DFT results

Formula, Method, Remark, Result
H* + SiCH3* → Si* + CH4* on Ru(0001), harmonic transition-state theory on rev-vdW-DF2, "this method missed its lab check on barriers; only an estimate, as no saddle converged", "log10 of the forward rate constant in s⁻¹ (200 °C, per site at unit coverages) -10.0; log10 of the forward rate constant in s⁻¹ (300 °C, per site at unit coverages) -5.9; log10 of the forward rate constant in s⁻¹ (400 °C, per site at unit coverages) -3.0; log10 of the backward rate constant in s⁻¹ (300 °C, per site at unit coverages) -0.3"
elementary step CHC* + * → CH* + C* on Mo(321), harmonic transition-state theory on RPBE//rev-vdW-DF2, -, "log10 of the forward rate constant in s⁻¹ (200 °C) -1.0; log10 of the forward rate constant in s⁻¹ (300 °C) 1.5; log10 of the forward rate constant in s⁻¹ (400 °C) 3.3; log10 of the backward rate constant in s⁻¹ (300 °C, per site at unit coverages) 3.6"
dissociation of adsorbed SiO into adsorbed O and Si on Ir(111), harmonic transition-state theory on r2SCAN+rVV10//rev-vdW-DF2, the same calculation in rev-vdW-DF2 missed its lab check on barriers, "log10 of the forward rate constant in s⁻¹ (200 °C) -3.0; log10 of the forward rate constant in s⁻¹ (300 °C) -0.3; log10 of the forward rate constant in s⁻¹ (400 °C) 1.6; log10 of the backward rate constant in s⁻¹ (300 °C, per site at unit coverages) 4.6; log10 of the reaction probability per collision from the gas (300 °C) 0.0"
decomposition step of surface-bound cyclic C(CO)CHCHCHCH to cyclic C(C)CHCHCHCH plus adsorbed O on Rh(211), harmonic transition-state theory on RPBE//rev-vdW-DF2, -, "log10 of the forward rate constant in s⁻¹ (200 °C) 0.4; log10 of the forward rate constant in s⁻¹ (300 °C) 2.6; log10 of the forward rate constant in s⁻¹ (400 °C) 4.1; log10 of the backward rate constant in s⁻¹ (300 °C, per site at unit coverages) 1.5; log10 of the reaction probability per collision from the gas (300 °C) -0.1"